DFT results

1. ordered Hf<sub>0.25</sub>Zr<sub>0.75</sub>O<sub>2</sub> (P-4m2), neutral O vacancy (V<sub>O</sub>) (site 3 of 4), 48-site supercell, all Δμ = 0 relative to the elemental phases: optB88-vdW (remark: doubtful: it includes the strain energy of another functional's geometry) defect formation energy 6.8 eV
2. O3-type sodium chromium disulfide, substitutional P on the S site (P<sub>S</sub>), 1/14 substitution: r2SCAN+rVV10 computed widest gap near the Fermi level 0.932 eV, computed gap between filled and empty levels 0.442 eV
3. ReGe2 (C2/m), (100) surface, 8.0 Å film: r2SCAN meta-GGA mean distance to the nearest neighbour 2.520 Å, distance between the film's outermost nuclei 6.034 Å, shortest distance between two atoms 2.464 Å
4. ZrTaSnSe<sub>4</sub>S<sub>2</sub>, two-dimensional structure: DFT-LDA work function 5.7 eV
5. ordered Sb<sub>2</sub>Se<sub>0.5</sub>Te<sub>2.5</sub> (C2/m), (010) face, 4.2 Å thick film: revPBE ionization potential 4.6 eV
6. boron nitride, slab cut parallel to the (10-10) plane, ≈9-Å-thick layer: DFT (PBEsol) electron affinity 2.7 eV
7. WNi<sub>4</sub> (I4/m), (110) face, 12.0 Å thick film: DFT (PBEsol) mean distance to the nearest neighbour 2.470 Å, distance between the film's outermost nuclei 11.01 Å, shortest distance between two atoms 2.445 Å
8. ordered CsBr<sub>0.5</sub>I<sub>0.5</sub> (P4/mmm), (110) face, 9.3 Å thick film: PBE+SOC ionization potential 4.8 eV
9. Mg<sub>2</sub>PtSi (P6<sub>3</sub>/mmc), substitutional Cu on the Pt site (Cu<sub>Pt</sub>), 1/8 substitution: DFT-LDA lattice constant a 4.238 Å, lattice constant c 8.397 Å, mean distance from the doped site to its 3 nearest neighbours 2.408 Å, change in volume per atom -0.309 %
10. Au9Cd3SnPb2 (R3): MACE-MPA-0 (machine-learned potential) (remark: doubtful: the cell and its end members may not have kept one structure) energy of mixing from Au3CdPb and Au3CdSn in the P3m1 structure -1.642 meV/atom
11. YPaO<sub>4</sub> (I4<sub>1</sub>/amd), neutral Pa vacancy (V<sub>Pa</sub>), 24-site supercell, all Δμ = 0 relative to the elemental phases: MACE-MPA-0 (machine-learned potential) defect formation energy 20.1 eV
12. Ag<sub>6</sub>InSn (P4/mmm), neutral antisite In on the Ag sublattice (In<sub>Ag</sub>) (next to 8 Ag and 4 In), 32-site supercell, all Δμ = 0 relative to the elemental phases: MACE-MPA-0 (machine-learned potential) defect formation energy 0.2 eV